First-principles data

formula, system, method, bond distance between Cr and the ligand's phenolic O [Å], bond length from Cr to the ligand's phenolic OH [Å], shortest bond distance between chromium and an aqua ligand [Å], longest Cr–OH2 bond length [Å]
aqueous [Cr(C6H5O2)(H2O)4]²⁺, "octahedral, quartet, ligand bound by 1 phenolic O and 1 phenolic OH, protonated at coordinated phenolic O; ligand, in any protonation state: catecholate", B3LYP-D4/C-PCM with no outer waters, 1.882, 2.020, 2.008, 2.046